Q: What does GGA-PBEsol give for VNbN2 (space group No. 156) (at a pressure of 10 GPa)?
A: The density of states within about 0.4 eV of the Fermi energy is 0.542 states/eV per atom.

Q: What does optB88-vdW give for Sb4NCl (space group No. 156)?
A: The density of states within about 0.4 eV of the Fermi energy is 0.387 states/eV per atom.

Q: What does r2SCAN+rVV10 give for Sn4GePb7 (space group No. 8)?
A: The density of states within about 0.4 eV of the Fermi energy is 0.221 states/eV per atom.

Q: What does GGA-PBEsol give for TiCo6Ge6 (space group No. 191) (ε_biax = -1.2% in the (11-20) plane)?
A: The density of states within about 0.4 eV of the Fermi energy is 0.751 states/eV per atom, the elastic strain energy is 5.258 meV per atom and the average in-plane stress (tensile positive) is -5.429 GPa.

Q: What does r²SCAN give for Hf2Ti3MoN6 (space group No. 8)?
A: The density of states within about 0.4 eV of the Fermi energy is 0.394 states/eV per atom.

Q: What does GGA-PBE give for CoWP (space group No. 62) (ε_biax = +1.5% in the (001) plane)?
A: The density of states within about 0.4 eV of the Fermi energy is 0.625 states/eV per atom, the elastic strain energy is 7.202 meV per atom and the average in-plane stress (tensile positive) is 6.384 GPa.

Task: estimate the GGA-PBEsol result for Hf5As5O2 (space group No. 12).
Answer: density of states within about 0.4 eV of the Fermi energy 0.433 states/eV per atom

Q: What does PBE+D3(BJ) give for TiWS2Se2 (space group No. 156)?
A: The density of states within about 0.4 eV of the Fermi energy is 0.269 states/eV per atom.

Task: estimate the GGA-PBE result for TiNb3C2N2 (space group No. 156) (ε_biax = +0.5% in the (0001) plane).
Answer: density of states within about 0.4 eV of the Fermi energy 0.533 states/eV per atom, elastic strain energy 1.029 meV per atom and average in-plane stress (tensile positive) 3.091 GPa

Q: What does PW91 give for Ti3C2Si (space group No. 194)?
A: The density of states within about 0.4 eV of the Fermi energy is 0.308 states/eV per atom.

Task: estimate the GGA-PBEsol result for VNb2TaO8 (space group No. 35) (ε_biax = -1% in the (001) plane).
Answer: density of states within about 0.4 eV of the Fermi energy 0.486 states/eV per atom, DOS spin polarization near EF 29.17 %, maximum local spin moment 1.957 μ_B, elastic strain energy 2.635 meV per atom and average in-plane stress (tensile positive) -3.385 GPa

Task: estimate the PBE+D3(BJ) result for GaTaTe4 (space group No. 10).
Answer: density of states within about 0.4 eV of the Fermi energy 0.521 states/eV per atom

Q: What does LDA give for CuAl5 (space group No. 164) (-4.5% strain along [0001], no Poisson relaxation)?
A: The density of states within about 0.4 eV of the Fermi energy is 0.343 states/eV per atom.

Task: estimate the GGA-PBEsol result for InAg3O2 (space group Cmce).
Answer: density of states within about 0.4 eV of the Fermi energy 0.119 states/eV per atom

Task: estimate the GGA-PBEsol result for Nb3ZrO8 (space group No. 121) (remark: doubtful).
Answer: density of states within about 0.4 eV of the Fermi energy 0.740 states/eV per atom

Task: estimate the GGA-PBEsol result for Ta3Ir2Co6Al (space group Cm).
Answer: density of states within about 0.4 eV of the Fermi energy 1.121 states/eV per atom